First-principles data

When PdSe in R-3m is calculated with RPA@r²SCAN, the formation energy from the elements is -0.2 eV atom⁻¹.

When corundum-type Ga2O3 (+1.5% shear strain between [0001] and [11-20]) is calculated with DFT-HSE06, the calculated lowest direct bandgap is 4.848 eV, the E_strain is 0.588 meV/atom and the τ is 1.262 GPa. Experiment gives unstrained Ga2O3 (corundum, R-3c) a smallest direct gap of 5.32 eV.